Computed values

| compound | case | functional | remark | ⁷¹Ga quadrupolar coupling constant C_Q [MHz] | EFG asymmetry parameter η |
|---|---|---|---|---|---|
| low-density a-InGaZnO4 model with ρ = 4.75 g·cm⁻³ | Ga atom (bonded to 4 O; 2.46 Å from the defect) at interstitial H (charge -1; as a hydroxyl; nearest metals Ga at 2.5 Å, Zn at 2.7 Å, In at 2.8 Å, In at 3.1 Å and In at 3.1 Å) | DFT-r2SCAN | such values missed their lab check; a learned potential made the glass; metals trap two of the electrons, and in HSE06 such forms are almost never as stable as charge +1; includes a lasting rearrangement of the glass | -19.5 | 0.56 |